We ran DFT (r2SCAN) on Al<sub>2</sub>NiCo (001) (P2<sub>1</sub>) (13.7 Å slab) and found that its average nearest-neighbor distance ⟨d<sub>NN</sub>⟩ is 2.367 Å, its slab thickness between the outermost nuclei is 12.87 Å and its shortest interatomic distance is 2.327 Å.
When WTiO<sub>5</sub> (100) (Pmn2<sub>1</sub>) (3.8 Å slab) is calculated with DFT-PBE, the average nearest-neighbor distance ⟨d<sub>NN</sub>⟩ is 1.779 Å, the slab thickness between the outermost nuclei is 3.111 Å and the shortest interatomic distance is 1.719 Å.
We ran DFT-PBE on ordered Hf<sub>0.5</sub>Zr<sub>0.5</sub>Si (010) (P2<sub>1</sub>/m) (5.7 Å slab) and found that its average nearest-neighbor distance ⟨d<sub>NN</sub>⟩ is 2.549 Å, its slab thickness between the outermost nuclei is 3.996 Å and its shortest interatomic distance is 2.422 Å.
When HfSnGe<sub>2</sub> (11-20) (R3m) (17.4 Å slab) is calculated with DFT-PBE (remark: doubtful: the cells may differ in a second way, such as a distortion that only some of them made, so their differences needn't come from the stated change), the average nearest-neighbor distance ⟨d<sub>NN</sub>⟩ is 2.701 Å, the slab thickness between the outermost nuclei is 11.87 Å and the shortest interatomic distance is 2.485 Å.